First-principles data

DFT (r2SCAN) predicts that Mg2Pd6Au (P42/mnm) has a formation energy from the elements of -0.5 eV atom⁻¹.
r2SCAN+rVV10 predicts that K3Np2PuS6 (C2/m) has a formation energy from the elements of -2.0 eV atom⁻¹.
DFT (r2SCAN) gives IrS2 (C2/m) a formation energy from the elements of -0.5 eV atom⁻¹. When IrS2 (Pnma) is measured, the formation enthalpy is -34.6 kcal/mol, or -0.5 eV/atom (298 K).
DFT (r2SCAN) predicts that Mn2RuAl (F-43m) has a formation energy from the elements of -0.4 eV atom⁻¹.
r2SCAN+rVV10 gives K2CoTiS4 (Fddd) a formation energy from the elements of -1.3 eV atom⁻¹.
DFT (r2SCAN) gives Zn2Ga (I4/mmm) a formation energy from the elements of 0.1 eV atom⁻¹.
DFT (r2SCAN) gives CaGd2O4 (Pnma) a formation energy from the elements of -3.5 eV atom⁻¹.
r2SCAN+U predicts that Sr2Cr2F10·H2O (Cmce) has a formation energy from the elements of -3.2 eV atom⁻¹.
DFT (r2SCAN) predicts that Rh4ZnGa3 (Pmmm) has a formation energy from the elements of -0.7 eV atom⁻¹.
r2SCAN+U gives MgCdPu2O8 (Cmmm) a formation energy from the elements of -2.5 eV atom⁻¹.
DFT (r2SCAN) gives Y2Mg3Ag4 (P-3m1) a formation energy from the elements of -0.2 eV atom⁻¹.
DFT (r2SCAN) gives Ba2Zn2(PO4)2(TeO3) (P21/c) a formation energy from the elements of -2.4 eV atom⁻¹.
DFT (r2SCAN) predicts that Na4CdTl3 (P-4m2) has a formation energy from the elements of -0.2 eV atom⁻¹.
r2SCAN+rVV10 predicts that Tl2PbHfTe4 (C2/c) has a formation energy from the elements of -0.6 eV atom⁻¹.
DFT (r2SCAN) predicts that V4Cr2Ga3N3 (C2/c) has a formation energy from the elements of -0.7 eV atom⁻¹.
r2SCAN+rVV10 gives C20H26N4O6 (P-1) a formation energy from the elements of -0.3 eV atom⁻¹.
DFT (r2SCAN) predicts that ZrZn11Al (C2/m) has a formation energy from the elements of -0.1 eV atom⁻¹.
DFT (r2SCAN) predicts that AlAm2TaO6 (I4/m) has a formation energy from the elements of -3.2 eV atom⁻¹.
r2SCAN+U predicts that Ag4MgMo2Te8O24 (P1) has a formation energy from the elements of -1.2 eV atom⁻¹.
DFT (r2SCAN) predicts that La2ZrN2Se2 (I4/mmm) has a formation energy from the elements of -2.0 eV atom⁻¹.
DFT (r2SCAN) predicts that Ho3Co2Ge4 (C2/m) has a formation energy from the elements of -0.7 eV atom⁻¹.
DFT (r2SCAN) gives SrMgSn (P-62m) a formation energy from the elements of -0.6 eV atom⁻¹.
DFT (r2SCAN) predicts that FeRuAl2 (P2/m) has a formation energy from the elements of -0.5 eV atom⁻¹.
DFT (r2SCAN) gives KYGe2O6 (C2/c) a formation energy from the elements of -2.4 eV atom⁻¹.